{"formula": "Hf2Au8Zn", "sg": "C2/m, No. 12", "case": "neutral gold on the hafnium site, 33 atoms per supercell, pure elements as reference", "xc": "LDA", "remark": "doubtful: it includes the strain energy of another functional's geometry", "E_f [eV]": 2.42}
{"formula": "Y2Ir3Ga", "sg": "P63/mmc", "case": "neutral Y-on-Ir antisite, 36-atom cell, from the pure elements", "xc": "BEEF-vdW", "remark": "doubtful: it includes the strain energy of another functional's geometry", "E_f [eV]": 2.64}
{"formula": "SnSi4C2Ge3", "sg": "Cm", "case": "neutral C-on-Si antisite (next to 1 C), 30-atom cell, from the pure elements", "xc": "LDA", "remark": "doubtful: it includes the strain energy of another functional's geometry", "E_f [eV]": 2.33}
{"formula": "IrRhNiAl3", "sg": "P3m1, No. 156", "case": "neutral nickel-site vacancy, 36 atoms per supercell, pure elements as reference", "xc": "SOGGA", "E_f [eV]": 0.94}
{"formula": "ZrIBr2", "sg": "Amm2, No. 38", "case": "neutral bromine-site vacancy (site 3 of 3), 32 atoms per supercell, pure elements as reference", "xc": "vdW-DF2", "remark": "doubtful: it includes the strain energy of another functional's geometry", "E_f [eV]": 3.47}
{"formula": "Ba2FeBiO6", "sg": "I4/mmm", "case": "neutral O vacancy, 30-atom cell, from the pure elements", "xc": "r2SCAN+rVV10", "remark": "not the ground state; doubtful: it includes the strain energy of another functional's geometry", "E_f [eV]": 1.29}
{"formula": "K2Sn2S5", "sg": "C2/c, No. 15", "case": "neutral sulfur-site vacancy (site 3 of 3), 36 atoms per supercell, pure elements as reference", "xc": "rSCAN", "remark": "doubtful: it includes the strain energy of another functional's geometry", "E_f [eV]": 1.27}
{"formula": "CsInBr3", "sg": "R-3", "case": "neutral Cs vacancy, 30-atom cell, from the pure elements", "xc": "r2SCAN+D4+SOC", "remark": "doubtful: it includes the strain energy of another functional's geometry", "E_f [eV]": 4.03}